Calculated properties

formula & space group & case & method & remark & result \\
\hline
SiHCl3 + Al(CH3)3 → SiCl3CH3 + AlH(CH3)2 TS (ligand exchange, gas phase) & - & on the S = 0 spin surface & ωB97X-D3(BJ) & - & Si···H separation in the bond undergoing cleavage 1.61 Å; Mayer bond order of the breaking Si–H bond 0.51; Al···C separation in the bond undergoing cleavage 2.17 Å; Mayer bond order of the breaking Al–C bond 0.46; Si-C distance (forming bond) 2.06 Å; Mayer bond order (MBO) of the Si–C bond being formed 0.77 \\
Si(CH3)2(OC(CF3)(CHC(CF3)(O))) adsorbed on the Ru(0001) surface & - & - & rev-vdW-DF2 & this method missed its lab check & E_f vs. CH4(g), SiH4(g), H2O(g), HF(g) and H2(g) 6.51 eV \\
Ir(111)-(2×2)-O (θ = 1/4, fcc sites) & - & O atom (bonded to C; O-C 1.17 Å) of intact adsorbed CoCp(CO)2, adsorbed at an areal density of 0.98/nm² & PBEsol ΔSCF on r²SCAN+rVV10 geometries & its lab check passed, but had no case like this; partly dissociated, with a bond stretched by over 18%; at best metastable, as a reacted form is lower; a bond of the surface opens & O 1s core-level binding energy relative to E_F (calibrated against one experimental peak) 531.13 eV \\
the gas-phase reaction AlCl2(NEt2) → AlHCl2 + EtN=CHMe & - & - & transition-state theory on PBE0-D3(BJ) & not checked against measurements; the saddle lies below the separated products & log10(k∞/s⁻¹) at 200 °C -2.0; log10(k∞/s⁻¹) at 300 °C 0.6; log10(k∞/s⁻¹) at 400 °C 2.6 \\
gas-phase dissociation Hf(SiMe3)(OMe)3 → Hf(OMe)3 + SiMe3 & - & - & r²SCAN-D4//ωB97X-D3(BJ) & not checked against measurements & bond dissociation energy at 0 K 2.58 eV \\
hydrogenated amorphous silicon carbide (SiC:H) with 42% H (modelled as Si40C44H60) & - & reaction Si-H + NH3 → Si-NH2 + H2 of one molecule with one Si-H bond, at one 1.49 Å bond picked as typical, with the attacked Si bonded to 1 H, 2 C and 1 Si, and the leaving H to 1 Si & r²SCAN+rVV10 & barely checked against measurements; the glass is a bond-switching model; probably about 0.2 eV too low, to judge by coupled cluster on molecules & transition-state energy relative to the gas-phase molecule and pristine glass 1.85 eV; activation energy E_a from the lowest-energy pre-reaction state at the bond 1.99 eV \\
amorphous SiO2 with 4.1 OH per nm² & - & surface O atom (bonded to Si; accepting an H bond from N, accepting an H bond from O; 0.1 Å below the adsorbate-free surface's top heavy atom) beside reacted HNEt2 (turned into C4H12N (with H from the slab, with no bond to the surface)), coverage 0.69 per nm² & PBEsol ΔSCF on r²SCAN+rVV10 geometries & its lab check passed, but had no case like this; one small patch, and a learned potential made the glass; the surface is metastable, as it has a lower form; other products may be lower & O 1s core-level binding energy (CLBE, from the surface's pre-adsorption vacuum level, aligned to one measured peak) 536.29 eV; oxygen 1s core-electron binding energy shift (ΔCEBE) from the same level in the substrate -1.88 eV \\
fragmentation of surface-bound Rh(cyclo[C(CHCH3)CHCHCHCH])(chd) into Rh(chd) and cyclo[C(CHCH3)CHCHCHCH] adsorbates on rhodium (111) & - & chd: 1,3-cyclohexadiene & harmonic transition-state theory on optB88-vdW//rev-vdW-DF2 & the same calculation in rev-vdW-DF2 missed its lab check on barriers; the barrier may be far too high, as the path may not begin at the reactant's lowest pose; the saddle is mainly another motion than the bond's breaking & log10(k_1/s⁻¹), forward step, T = 200 °C 5.5; log10(k_1/s⁻¹), forward step, T = 300 °C 6.8; log10(k_1/s⁻¹), forward step, T = 400 °C 7.7; log10 of the backward rate constant in site⁻¹ s⁻¹ at 300 °C and unit coverages 2.4 \\
InGaZnO4 (amorphous, low density, 4.75 g/cm³) & - & O atom (bonded to 1 In, 1 Ga and 2 Zn; 3.30 Å from the defect) at an O vacancy (charge +2; the missing O was bonded to 1 In and 2 Ga; nearest metals In at 2.5 Å, Ga at 2.6 Å, Ga at 2.8 Å, Zn at 3.3 Å and Zn at 3.3 Å) & r2SCAN meta-GGA & not checked against measurements; a learned potential made the glass; without the cell's charged background, about 0.2 eV higher per unit of positive charge; with the core hole its sign may differ & initial-state ΔBE(O 1s) vs. the O mean in the defect-free film 0.73 eV; initial-state ΔBE(O 1s) vs. the same atom without the defect 0.14 eV \\
CaF2(111) surface & - & reaction Ca* + 2 F* + Hacac(g) → Ca vacancy + CaF(acac)(g) + HF(g) at a top Ca atom (originally bonded to 7 F), 1.52 nm² surface cell & rev-vdW-DF2//r²SCAN+rVV10 & r2SCAN+rVV10 missed its lab check on which materials etch & overall energy of reaction per atom etched 5.41 eV \\
surface-hydroxylated (0001) α-Al2O3 (areal density of bridging OH = 15.3 nm⁻²) & - & Mo atom (in C10H24MoN3; bonded to 3 N, and to O of the surface) of the adsorbed product of the step O-H* + Mo(NtBu)2(NMe2)2 → O-Mo(NtBu)2(NMe2)* + HNMe2, adsorbed at an areal density of 0.73/nm² & r²SCAN on r²SCAN+rVV10 geometries & the product may have lower forms & Bader effective charge of molybdenum in the ground state 2.32 e; Bader atomic charge q(Mo) in the core-hole final state, hole charge counted 1.99 e; ΔN_Bader of the adsorbate (core-hole state minus ground state, overestimates charge transfer) 0.30 \\
indium zinc oxide (amorphous, 1 In per 1 Zn) & - & Zn atom (neighbours O at 1.86, 2.00, 2.02 and 2.05 Å; nearest metal Zn at 3.01 Å), pristine structure from quench run 1 & r²SCAN ΔSCF & not checked against measurements; a learned potential made the glass & E_B(Zn 2p) − ⟨E_B(Zn 2p, defect-free film)⟩ -0.31 eV \\
monoclinic HfO2(-111) hydroxylated to 2.3 bridged and 2.3 terminal OH groups/nm² & - & Si atom (bonded to 4 O, and to 2 O of the surface) of intact adsorbed Si(OEt)4, adsorbed at an areal density of 0.76/nm² & r²SCAN+rVV10 & - & shortest Si-O bond distance 1.70 Å; longest Si–O bond length 1.83 Å; shortest Si(adsorbate)–O(surface) bond length 1.83 Å; d_max(Si–O_surf) 1.85 Å; z coordinate relative to the highest non-hydrogen atom of the slab without adsorbate 0.6 Å \\
single O vacancy near where Al2O3 meets the Ga-terminated (001) face of GaAs & - & 0.1 Å into the amorphous Al2O3 from interface 1, the upper cation-terminated (001) face of GaAs against Al2O3, total charge 0, reaction: the O vacancy + H2 → 2 H on its cations & r2SCAN meta-GGA & one path at one site in one model; not checked against measurements & E_a,fwd 0.27 eV; reverse barrier 1.38 eV; reaction energy, ΔE -1.12 eV \\
gas-phase silylation Pt(CH3)2(cod) + SiH4 → Pt(SiH3)(CH3)(cod) + CH4 & - & cod: 1,5-cyclooctadiene & PBE0-D3(BJ)//ωB97X-D3(BJ) & not checked against measurements & heat of reaction ΔH at 298 K -98.5 kJ mol⁻¹ \\
aqueous-phase silicon–oxygen bond scission by HF with H3O⁺ participation in silicon oxynitride modeled as the Si(NH2)3-OSiH3 cluster & - & extra explicit H2O: 3, etchant: 1 mol/L, preassociated, mechanism: associative & ωB97M-V/SMD//B3LYP-D4 & this method missed its lab check & E_elec(RC) rel. to isolated reactants -97.5 kJ mol⁻¹; electronic energy of the first transition state (Si–F bond formation with 2 hydrogen transfers) with respect to the isolated reactants -89.1 kJ mol⁻¹; electronic energy of adduct IM1 with respect to the separated reactants -139.5 kJ mol⁻¹; E_el(TS2, 2 H transfers) − E_el(separated reactants) -136.6 kJ mol⁻¹; ΔE_elec of INT2 (adduct) vs. separated reactants -198.4 kJ mol⁻¹; electronic energy at the third saddle point (forming Si···O bond) with the separated reactants taken as zero -166.6 kJ mol⁻¹ \\
amorphous HfO2 on amorphous InGa3Zn2O8 & - & model's only O atom bonded to three In and one Zn in the amorphous InGa3Zn2O8 in a stack & PBEsol on HSE06 geometries & atoms' shifts narrowly missed their lab check; one small model of the interface & O 1s initial-state CLS with respect to the average line position in the a-InGa3Zn2O8 interior -0.19 eV \\
complexation reaction [ZnF2(H2O)4] + F⁻ → [ZnF3(H2O)2]⁻ + 2 H2O in water & - & - & ωB97M-V/SMD//B3LYP-D4 with 12 explicit outer waters plus a DLPNO-CCSD(T) correction found without them & the same calculation in ωB97M-V/SMD missed its lab check; the method's mean absolute error on like measurements is 2.3 log units & log10 of the association constant at 25 °C 1.0 \\
CuS2 & Pnnm, No. 58 & relaxed using the r2SCAN functional, c the shortest axis and b the longest & r²SCAN + Boltzmann transport with a constant mean free path & this method missed its lab check & 1/(e·abs(mean R_H)) at 295 K 3.70 ×10²² cm⁻³; Hall mobility per nm of mean free path at 295 K 1.38 cm² V⁻¹ s⁻¹ \\
aqueous conversion of [Pb(C3H2O4)(H2O)3] (distorted seesaw, singlet, ligand bound by 1 carboxyl O) to [Pb(C3H2O4)(H2O)] (trigonal pyramidal, singlet, ligand bound by 2 carboxyl O) & - & balanced by liquid water; ligand, in any protonation state: malonate & PBE0-D3(BJ)/SMD//B3LYP-D4 with no outer waters & not checked against measurements & ΔG° at 25 °C -12.3 kJ mol⁻¹ \\
SiHF(ads) on CoSi2(111) with Si termination & - & - & rev-vdW-DF2 & - & shortest Si-Co distance (adsorbate Si, surface Co) 2.24 Å; shortest Si-Si bond length at the adsorbate/surface interface 2.50 Å; F-Si bond length of the adsorbed species 1.61 Å; Si-H bond length of the adsorbed species 1.49 Å \\
gallium zinc oxide (amorphous, 1 Ga per 1 Zn) & - & Zn atom (bonded to 4 O at 1.91 to 2.06 Å), pristine structure from quench run 2 & LAK on r²SCAN geometries & such values missed their lab check; a learned potential made the glass; the sign means little, as η is near 1 & ⁶⁷Zn NQCC (C_Q) -21.3 MHz \\
HfZrO4 & Pc, No. 7 & Ta_i defect, ordered alloy, at the energy minimum of the migration path & r2SCAN meta-GGA & a rival form or path lies close; not checked against measurements & Ω_rel for q = +2 with E_F at the valence-band maximum 18.6 Å^3; relaxation volume of the defect with charge +2, electron chemical potential at the CBM 22.8 Å^3 \\
ZnO & - & V_Zn defect, overall spin moment 2 μB when the defect charge is 0, 1 μB when it is -1 & HSE06 + one-dimensional multiphonon theory & the carrier changes its orbital on the way; from an extrapolated curve; near or past the s-wave limit, so it only shows fast capture; such values missed their lab check badly, and real capture can be far faster & direct multiphonon hole capture cross-section at 300 K, charge state -1 2.8e-13 cm²; direct multiphonon hole capture cross-section at 150 K, charge state -1 4.8e-13 cm²; direct multiphonon hole capture cross-section at 450 K, charge state -1 2.1e-13 cm²; C_p (300 K, direct multiphonon capture, defect charge q = -1 before capture) 2.5e-06 cm³/s; local Arrhenius activation energy of the cross-section for capturing a hole at charge -1, near 300 K -0.02 eV \\